tetragonal calcium zinc antimonide Ca₅Zn₂Sb (I4/mcm, #140) / r2SCAN / ρλ along the worst axis 44.5 ×10⁻¹⁶ Ω m² / transport spin polarization Pt -22 %
orthorhombic barium dysprosium sulfide BaDy₂S₄ (Pnma, #62) / r2SCAN+rVV10 / EFG tensor eigenvalue Vzz for Ba 3.71 ×10²¹ V/m² / asymmetry parameter η of the Ba EFG tensor 0.77 / magnitude of CQ(Ba) 21.2 MHz / highest nuclear quadrupole resonance frequency of barium 11.6 MHz
La4MgSn12 (Im-3m) / r2SCAN / EFG tensor eigenvalue Vzz for La 1.89 ×10²¹ V/m² / asymmetry parameter η of the La EFG tensor 0.00 / magnitude of CQ(La) 9.40 MHz / highest nuclear quadrupole resonance frequency of lanthanum 2.02 MHz / EFG tensor eigenvalue Vzz for Mg 0.00 ×10²¹ V/m²
orthorhombic Hf₅Co₂In₄ intermetallic (Pbam, #55) / r2SCAN / average Bader volume of Hf 16.4 Å^3 / average Bader volume of Co 18.0 Å^3 / average Bader volume of In 23.3 Å^3
monoclinic Ge1 Mn1 S4 (C2/m, #12) / r2SCAN+rVV10 shifted to the HSE06 gap / calculated optical absorption onset relative to Eg 0.68 eV / direct absorption onset at α = 10 μm⁻¹ 1.77 eV / direct contribution to the absorption coefficient at 589 nm 27 per μm / limiting efficiency of a 0.5-micrometre-thick solar cell based on the direct absorption spectrum 15.3 %
monoclinic Ba1 F2 O5 Te1 W1 (P2₁/c, #14) / r2SCAN / electron DOS effective mass 5.2 m₀ / conduction-band effective DOS at 300 K 3e+20 cm⁻³ / energy separation between the two lowest conduction bands 0.00 eV / hole mass 2.5 m₀ / density of states effective mass of holes 2.9 m₀ / effective DOS Nv (T = 300 K) 1.2e+20 cm⁻³
monoclinic lithium cobalt oxide Li₂CoO₃ (C2/m, #12) / r2SCAN+U / effective hole mass along a direction 6° from the a axis 2.4 m₀ / hole effective mass along b 3.0 m₀ / mh* (6° from c*) 6.8 m₀
hexagonal CaPtIn intermetallic (P6̄2m, #189) / r2SCAN / E_f -0.93 eV atom⁻¹
orthorhombic Au₃In₂Bi intermetallic (Cmcm, #63) / r2SCAN / average Bader volume of Au 24.3 Å^3 / average Bader volume of In 20.6 Å^3 / average Bader volume of Bi 26.9 Å^3
Pd4Pt3Cu2 (C2/m) / r2SCAN / average Bader volume of Pd 14.4 Å^3 / average Bader volume of Pt 16.6 Å^3 / average Bader volume of Cu 11.1 Å^3
hexagonal Rh₂Ga intermetallic (P6₃/mmc, #194) / r2SCAN / free-carrier plasma energy without interband screening 5.01 eV / lowest unscreened intraband plasma energy over electric-field directions 4.02 eV / lowest plasmon energy ħω_pl 16.48 eV / plasmonic figure of merit −ε′/ε″ at 633 nm 0.05 / solar energy absorption of an opaque layer 35 % / fraction of daylight transmitted by a 10-nm-thick film 16 %
tetragonal terbium palladium antimonide TbPdSb₂ (P4/nmm, #129) / r2SCAN (remark: metallic, and in good metals electrons carry most of the heat) / Wiedemann–Franz estimate of κe at T = 300 K 17 W/mK / bulk/shear modulus ratio 2.44 / longitudinal elastic wave velocity (vl) 3.59 km s⁻¹ / vt 1.85 km s⁻¹ / average speed of sound 2.07 km s⁻¹ / θD 215 K / minimum lattice thermal conductivity 0.49 W/mK